DFT results

CaBaH4Ge2O8 [I-4] was studied in DFT-PBEsol (remark: doubtful: the cell and its end members may not have kept one structure), where its excess enthalpy over a mechanical mixture of I-42d BaH2GeO4 and I-42d CaH2GeO4 equals 23.55 meV/atom.